First-principles data

diamond cubic Si (Fd-3m), In on Si's site, charge -1, no free-carrier scattering, 1e20 defects/cm³, 300 K, relaxation-time approximation by r²SCAN + T-matrix and Boltzmann transport (remark: this method missed its lab check on dopants that give free carriers) -> 50% accumulation frequency of the lattice thermal conductivity 1.7 THz, Λ_ph at 50% cumulative κ_ph 510 nm
gas-phase reaction ScCl2 → ScCl + Cl by CCSD(T)//PBE0-D3(BJ) (remark: not checked against measurements; a ground state's spin is unsure) -> bond strength as the dissociation enthalpy at T = 298 K 484.3 kJ/mol
an extra Ru atom in phosphosilicate glass with one P to eight Si, Fermi level at mid-gap by r2SCAN (remark: not checked against measurements; the glass is a bond-switching model) -> equilibrium charge state 0.00 e
gas-phase reaction NbCl5 → NbCl4 + Cl by r²SCAN-D4//PBE0-D3(BJ) (remark: not checked against measurements) -> bond strength as the dissociation enthalpy at T = 298 K 304.2 kJ/mol
Ir atom occupying an Ta site in amorphous TaC, site average by RPBE on r²SCAN geometries (remark: not checked against measurements; a learned potential made the glass; some hops differ from the host atom's; some hops don't start from their lowest state; sites were chosen for an easy hop of the host's atom) -> E_b(solute–V_Ta), neighbouring pair, positive for attraction -0.17 eV, E_a(vacancy hop) − E_a(Ta self-hop), from barrier difference minus vacancy binding -0.57 eV
otherwise hydrogen-covered (0001) surface of GaN in its (2 × 2) reconstruction with nitrogen adatoms, reaction SiH3* + H* → SiH4(g) (recombinative desorption) at an adatom and the nearest rest atom (N-SiH3 and Ga-H), periodic surface cell, 1.05 nm² by r²SCAN+rVV10 (remark: this method missed its lab check on barriers) -> forward reaction barrier, E_a,fwd 3.04 eV, E_b,rev referenced to the adsorbed products 0.03 eV, E_a,overall incl. desorption (largest energy increase from any state to a later one) 3.55 eV
W, after r2SCAN structural relaxation by r²SCAN with spin–orbit coupling -> v_F (Fermi-surface average) 9.68 ×10⁵ m/s
gas-phase dissociation Mn(MeCp)(CO)3⁺ → Mn(MeCp)(CO)2 + CO⁺ by ωB97M-V//ωB97X-D3(BJ) (remark: not checked against measurements; the double hybrid and the other functionals disagree; a ground state's spin is unsure) -> dissociation energy at 0 K 8.80 eV
α-Al2O3 (R-3c), complex of a substitutional carbon impurity at the oxygen site and a substitutional germanium impurity at the aluminum site (C_O–Ge_Al), net charge -1 e by r2SCAN -> Bader charge on a single O atom at 2.9 Å from the defect centre -1.58 e, Bader charge on a single O atom at 3.0 Å from the defect centre -1.69 e, Bader charge on a single O atom at 3.1 Å from the defect centre -1.69 e, Bader charge on a single Al atom at 3.2 Å from the defect centre 2.52 e, Bader charge on a single O atom at 3.4 Å from the defect centre -1.68 e, Bader charge on a single O atom at 3.5 Å from the defect centre -1.69 e
amorphous In2O3, O atom (bonded to 4 In at 2.14 to 2.23 Å) (the lower in coupling of 2 such), pristine structure from quench run 3 by r2SCAN (remark: such values missed their lab check; a learned potential made the glass) -> NQCC C_Q for ¹⁷O -1.77 MHz, EFG tensor asymmetry 0.85
an O vacancy with added NH near the interface of amorphous Al2O3 on amorphous InGaZn4O7, 0.2 Å into the amorphous Al2O3 from interface 1 by HSE06 (remark: one site in one model; the passivant doesn't stay bonded at the defect; this method missed its lab check) -> isotropic part of the 14N hyperfine tensor at the atom with the largest spin, charge state -1 20.2 MHz
symmetric tilt grain boundary in hcp Ti with tilt axis [1-100] and grain boundary plane (11-24) by r2SCAN (remark: this method missed its lab check) -> γ_GB 0.407 J m-2, area-normalized excess volume 0.16 Å
diffusion of the Ni self-interstitial along the (110) twin boundary in MnP-type NiSi by RPBE (remark: not checked against measurements; a path might leave an antisite behind) -> migration energy along [1-10] 1.18 eV, lowest-direction migration energy relative to bulk -0.76 eV, migration barrier in the easiest direction minus the bulk's, plus the segregation energy -0.85 eV
bare Mo(110), surface Mo atom (bonded to 10 Mo, and to Cl and Ta of the adsorbate; 0.1 Å above the adsorbate-free surface's top heavy atom; one of 4 alike) beside reacted TaCl5 (split into Cl3Ta (on Mo) and 2 × Cl (on Mo)), coverage 0.89 per nm² by PBEsol ΔSCF on r²SCAN+rVV10 geometries (remark: its lab check passed, but had no case like this; other products may be lower) -> E_B(Mo 3d5/2) (E_F = 0, calibrated to one experimental line) 227.76 eV, Mo 3d5/2 binding energy shift relative to the substrate peak -0.14 eV
Bi substitutional at the Se site of freestanding single-layer 1T-PtSe2 by rev-vdW-DF2 (remark: such values missed their lab check) -> (+1/0) CTL above the VBM 0.00 eV, (+1/0) CTL below the CBM 1.30 eV, (+1/0) charge transition level relative to the vacuum level -5.86 eV, (0/-1) CTL above the VBM 0.78 eV, (0/-1) CTL below the CBM 0.52 eV, (0/-1) charge transition level relative to the vacuum level -5.08 eV
tetragonal P4mm PbTiO3(001) ferroelectric capacitor with Pt(001) electrodes under short-circuit boundary conditions, 17 cation planes thick, ending in TiO2, fcc Pt strained to fit the film, abrupt single-domain model, with Zr in place of all the outermost cations at its top interface, polarized away from the top interface by r²SCAN+rVV10 (remark: not checked against measurements) -> change in electron barrier height at the top interface relative to the stoichiometric interface -0.31 eV
rhombohedral YOF (R-3m), S on F's site by r²SCAN with HSE06 band edges (remark: such peaks were too low in GaN; this method missed its lab check on levels) -> E_em (radiative e⁻ capture, initial charge 0) 3.31 eV
gas-phase dissociative electron attachment e⁻ + AsH2(NHMe) → AsH(NHMe) + H⁻ by B2GP-PLYP-D3(BJ)//ωB97X-D3(BJ) (remark: not checked against measurements) -> minimum energy thermochemically required for the reaction at 0 K 2.29 eV
a free-standing (110) film of 4 cation layers cut from rutile (P42/mnm) TiO2, in-plane lattice relaxed, with areas as cut, bare by HSE06 on r²SCAN+rVV10 geometries (remark: not checked against measurements; the k-mesh can miss a band edge) -> ionisation energy I (mean of top and bottom faces) 8.51 eV, electron affinity χ (two-surface average) 4.82 eV, calculated bandgap energy (counting any surface states) 3.69 eV
amorphous In-Ga-Zn oxide (In:Ga:Zn = 2:2:1), Zn atom (bonded to 4 O; 2.50 Å from the defect) at interstitial H (charge -1; as a hydroxyl; nearest metals Ga at 2.3 Å, In at 2.4 Å, In at 2.4 Å, Zn at 2.5 Å and Ga at 2.5 Å) by r2SCAN (remark: not checked against measurements; a learned potential made the glass; it may ionize in a larger cell; metals trap two of the electrons, and in HSE06 such forms are almost never as stable as charge +1; without the cell's charged background, about 0.2 eV higher per unit of positive charge; with the core hole its sign may differ) -> initial-state ΔBE(Zn 1s) vs. the Zn mean in the defect-free film -0.14 eV, initial-state chemical shift of the Zn 1s XPS binding energy from the same atom's defect-free value 0.06 eV
amorphous InGaZnO4 of low density (5.24 g/cm³), Zn atom (neighbours O at 1.90, 1.95, 2.07 and 2.11 Å; H at 1.77 Å; nearest metal Ga at 2.91 Å; 1.77 Å from the defect) at interstitial H (charge 0; as H on metal; nearest metals Zn at 1.8 Å, In at 2.4 Å, Zn at 2.6 Å, In at 2.7 Å and Zn at 2.8 Å) by r2SCAN (remark: a learned potential made the glass; the structure isn't a minimum in HSE06; the isotropic part lacks core polarization; this form is never the stable one in HSE06) -> Fermi contact term a_iso for ⁶⁷Zn -77.6 MHz, principal ⁶⁷Zn HFCC (smallest in magnitude) -63.2 MHz, intermediate-magnitude ⁶⁷Zn A-tensor principal component -72.0 MHz, zinc-67 principal hyperfine parameter A of largest magnitude -97.6 MHz
4H-SiC, complex of a substitutional fluorine impurity at the carbon site and a substitutional titanium impurity at the silicon site (F_C–Ti_Si), 4H, q = -1, C1 defect symmetry by HSE06 at r²SCAN's lattice -> F–Si bond length at the defect 1.603 Å
Ru (P63/mmc), under a constant hydrostatic tension of 2 GPa, in tension along [0001], other stresses relaxed, stress and strain counted from the hydrostatic state by PBEsol -> true stress in tension at 1% strain 5.79 GPa, true stress in tension at 2.5% strain 14.0 GPa, true stress in tension at 5% strain 26.0 GPa
Si0.5Ge0.5(100)(2×1) with one H per dimer atom, after H-to-Cl exchange of 6.5 H/nm², removal of one surface atom as SiCl(g), 1.23 nm^2 surface supercell by r²SCAN+rVV10 (remark: not checked against measurements; an upper bound; one random arrangement of the alloy) -> ΔE_rem (minimum over sites found, any ligands supplied by the surface) 5.52 eV
splitting of chemisorbed SiFI3 into adsorbed SiI3 and a fluorine adatom on Si-terminated Mo3Si(110) by harmonic transition-state theory on r²SCAN+rVV10//rev-vdW-DF2 (remark: the same calculation in rev-vdW-DF2 missed its lab check on barriers) -> log₁₀ of the forward rate constant k_f (s⁻¹) at 200 °C -6.1, log₁₀ of the forward rate constant k_f (s⁻¹) at 300 °C -2.7, log₁₀ of the forward rate constant k_f (s⁻¹) at 400 °C -0.3, log₁₀(k_−1/s⁻¹), reverse step, per site with θ = 1 for each reacting adsorbate, T = 300 °C -2.8, log10 of the fraction of gas-phase collisions with the surface that lead to reaction at 300 °C -0.7
In-substituted wurtzite AlN (25% of all cation sites) with neighboring c-plane cation layers filled one by one, no applied stress or strain, Al36In12N48 cell, mono-domain by r2SCAN (remark: not checked against measurements) -> elastic stiffness C11 330 GPa, elastic stiffness C12 119 GPa, elastic stiffness C13 102 GPa, elastic stiffness C33 371 GPa, elastic stiffness C44 84 GPa
gas-phase reaction Si(CH3)3(N(CH3)2) + Si(OH)(OSiH3)3 → Si(OH)(CH3)3 + Si(OSiH3)3(N(CH3)2), second reactant: a molecular model of a lone silanol; surface modeled: silica by ωB97X-D3(BJ) -> entropy of activation at 298 K with respect to the free reactants (singlet channel, 1 bar standard state) -283.0 J/(mol K), ΔZPE‡ (singlet, relative to separated reactants) 16.7 kJ/mol
gaseous CuCl(OH), name: chloro(hydroxo)copper by binary-encounter-Bethe (BEB) theory on Hartree-Fock orbitals with an ωB97M-V threshold (remark: not checked against measurements; Hartree-Fock's electronic state may differ from DFT's) -> total electron-impact ionization cross section at 100 eV 7.81 Å², total electron-impact ionization cross section at 200 eV 6.61 Å², total electron-impact ionization cross section at 500 eV 4.21 Å², total electron-impact ionization cross section at 1000 eV 2.67 Å²
reaction GaCl(AsH3)(g) + e⁻ → Ga(AsH3)⁺(g) + Cl(g) + 2e⁻ by r²SCAN-D4//ωB97X-D3(BJ) (remark: not checked against measurements) -> minimum energy thermochemically required for the reaction at 0 K 10.24 eV
CHCO(ads) → CCO(ads) + H(ads) on the Cu(111) surface by harmonic transition-state theory on rev-vdW-DF2 (remark: this method missed its lab check on barriers) -> log₁₀ of the forward rate constant k_f (s⁻¹) at 200 °C 4.8, log₁₀ of the forward rate constant k_f (s⁻¹) at 300 °C 6.2, log₁₀ of the forward rate constant k_f (s⁻¹) at 400 °C 7.2, log₁₀(k_−1/s⁻¹), reverse step, per site with θ = 1 for each reacting adsorbate, T = 300 °C 5.8
thermal ALD of NiAl on Al/Ni-terminated NiAl(110) from Ni(Me-amd)2, then Al(N(CH3)2)3, then H2, doses: 10 Pa for 2 s then 100 Pa for 10 s then 100 Pa for 10 s, with 5 s purges, Me-amd: N,N'-dimethylacetamidinate by a mean-field microkinetic model on RPBE//rev-vdW-DF2 (worse than guessing on published processes) (remark: this model missed its lab check; growth from the precursor alone may be false; the precursor already loosens a ligand as it lands; the model has no sink for the precursor's carbon, so any that stays limits growth; unlimited, CVD-like growth from an endless supply of gas) -> net growth per cycle of aluminum at a deposition temperature of 400 °C 2.1 atoms/nm², net growth per cycle of nickel at a deposition temperature of 400 °C 2.0 atoms/nm²
gas-phase reaction Sc(OiPr)3 → Sc(OiPr)2 + OiPr by r²SCAN-D4//PBE0-D3(BJ) (remark: not checked against measurements) -> bond strength as the dissociation enthalpy at T = 298 K 456.9 kJ/mol